First-principles data

Crystal	Theory	Remark	Result
amorphous 69.6HfO2·10.5Al2O3·19.9SiO2	r2SCAN with HSE06's shift	a learned potential made the glass	computed Tauc gap energy E_T 5.643 eV; optical constant n at 633 nm 1.930
amorphous As42Te39Se19	r2SCAN with HSE06's shift	a learned potential made the glass; this method failed a lab check: Tauc gap, between like materials	computed Tauc gap energy E_T 0.823 eV
amorphous 22.7Y2O3·43.8HfO2·19.5Al2O3·14.1La2O3	r2SCAN with HSE06's shift	a learned potential made the glass	computed Tauc gap energy E_T 5.572 eV; optical constant n at 633 nm 1.960
amorphous Si0.95Al0.05O0.79N0.79	r2SCAN with HSE06's shift	a learned potential made the glass	computed Tauc gap energy E_T 5.062 eV; optical constant n at 633 nm 1.773
amorphous (Al2O3)0.74(B2O3)0.26	r2SCAN with HSE06's shift	a learned potential made the glass	computed Tauc gap energy E_T 5.997 eV; optical constant n at 633 nm 1.641
amorphous Si29In17Te54	r2SCAN with HSE06's shift	a learned potential made the glass; this method failed a lab check: Tauc gap, between like materials	computed Tauc gap energy E_T 0.857 eV
amorphous Si53Mg24B23 oxynitride with 15% N	r2SCAN with HSE06's shift	a learned potential made the glass	computed Tauc gap energy E_T 6.125 eV; optical constant n at 633 nm 1.586
amorphous Sb47S53	r2SCAN with HSE06's shift	a learned potential made the glass; this method failed a lab check: Tauc gap, between like materials	computed Tauc gap energy E_T 1.288 eV
amorphous Ta67Hf27Zr6 oxide	r2SCAN with HSE06's shift	a learned potential made the glass	computed Tauc gap energy E_T 4.777 eV; optical constant n at 633 nm 2.112
amorphous Si82B18 oxide	r2SCAN with HSE06's shift	a learned potential made the glass	computed Tauc gap energy E_T 8.459 eV; optical constant n at 633 nm 1.467
amorphous 83SiO2·13.5Al2O3·3.5Y2O3	r2SCAN with HSE06's shift	a learned potential made the glass	computed Tauc gap energy E_T 6.560 eV; optical constant n at 633 nm 1.515
amorphous 24.2Al2O3·43.8HfO2·18.8Ta2O5·13.3Y2O3	r2SCAN with HSE06's shift	a learned potential made the glass	computed Tauc gap energy E_T 5.052 eV; optical constant n at 633 nm 1.996